Computed values

| Formula | Symmetry | Case | Method | Remark | Result | experimental value |
|---|---|---|---|---|---|---|
| Cs2ThBr5I | I4mm | - | DFT-HSE06 | - | unit-cell parameter a 8.209 Å; c-axis lattice parameter 11.76 Å; crystal density 4.292 g/cm^3; average distance from each atom to its closest neighbor 3.137 Å; shortest Cs–neighbor distance in the first coordination shell 4.089 Å; longest Cs–X distance (X = first-shell neighbor) 4.175 Å | - |
| LuTiSi | P4/nmm | - | DFT (LDA) | - | cell volume per atom 18.3 Å³/atom | - |
| brownmillerite Sr2In2O5 | - | (100)-plane biaxial strain: +2.4% | DFT-PBEsol | doubtful | static dielectric constant κ 14.9 | - |
| 4H-zinc sulfide | - | at 7.5 GPa | DFT-HSE06 | - | calculated minimum direct energy gap 3.743 eV | ZnS (4H, P63mc) at ambient pressure: band gap 3.85 eV |